Calculated properties

## amorphous SiO2 with 4.1 × 10¹⁴ OH groups/cm², reaction O-H* + O-InCl2* → (O)2InCl* + HCl (later ligand exchange; following O-H* + InCl3 → O-InCl2* + HCl; the grafted In is bonded to one O and one OH of the surface), 1.45 nm² supercell
HSE06-D3(BJ)//r2SCAN+rVV10 results
remark: r2SCAN+rVV10 missed its lab check on barriers; may be largely strain; one patch of a glass that a learned potential made; the saddle may be that of another motion
activation barrier: 1.53 eV
reverse barrier (from the adsorbed products): 0.09 eV
overall barrier (largest rise from any state to a later one, desorption included): 1.70 eV

## 4H-SiC(0001), otherwise H-terminated, reaction H(g) + CH3* → CH2* + H2(g) (abstraction by a radical) at a surface Si atom, neighbouring Si site occupied by H, cell area 0.98 nm²
rev-vdW-DF2//r2SCAN+rVV10 results
remark: r2SCAN+rVV10 missed its lab check on barriers
activation barrier (from the adsorbed state): 0.25 eV
transition-state energy (relative to the separated reactants): 0.17 eV
reverse barrier (from the adsorbed products): 0.44 eV
overall barrier (largest rise from any state to a later one, desorption included): 0.25 eV